Compound, Symmetry, System, Theory, Remark, Result
Al2AsPS4Se4, "P-4, tetragonal", 2:2 superlattice, PBE+D3(BJ), doubtful, unit-cell edge length c 16.99 angstrom
tantalum tungsten nitride TaWN2, "P3m1, trigonal", -, LDA, doubtful, unit-cell edge length c 6.130 angstrom; mean NN distance 1.957 angstrom
Sn4TeSSe2, "P4/mmm, tetragonal", 1:1 superlattice, PBE, -, unit-cell edge length c 12.17 angstrom